First-principles data

- electron-impact cracking of OsO3F2 gas to OsO3F⁺ + F + 2e⁻: PBE0-D3(BJ)//ωB97X-D3(BJ) (remark: not checked against measurements) thermochemical threshold energy at 0 K 12.53 eV
- the gas-phase ion-pair formation e⁻ + IrMeCl3 → IrCl3⁻ + CH3⁺ + e⁻: PBE0-D3(BJ)//ωB97X-D3(BJ) (remark: not checked against measurements; a ground state's spin is unsure) thermochemical threshold energy at 0 K 8.98 eV